r2SCAN meta-GGA gives a Zn atom (bonded to 4 O at 1.93 to 1.97 Å) in amorphous InGaZnO_x (In/Ga/Zn molar ratio 2/1/3) (defect-free, quenched sample 5) (remark: such values missed their lab check; a learned potential made the glass; the sign means little, as η is near 1) a C_Q(⁶⁷Zn) of 12.3 MHz and an asymmetry η<sub>Q</sub> of the quadrupole coupling tensor of 0.92.

HSE06 on r2SCAN geometries predicts that a Zn atom (with a share of the trapped electrons; neighbours O at 1.91 and 1.98 Å; nearest metal Zn at 2.46 Å; 1.92 Å from the defect) at an O vacancy holding one H (charge -1; as H on metal; the missing O was bonded to 5 Zn; nearest metals Zn at 1.8 Å, Zn at 1.9 Å, Zn at 2.1 Å, Zn at 2.2 Å and Zn at 2.3 Å) in amorphous indium-zinc oxide (1:2 In:Zn) (remark: such values missed their lab check; a learned potential made the glass; it may ionize in a larger cell; metals trap two of the electrons, and in HSE06 such forms are almost never as stable as charge +1) has a C_Q(⁶⁷Zn) of 42.8 MHz and an asymmetry η<sub>Q</sub> of the quadrupole coupling tensor of 0.57.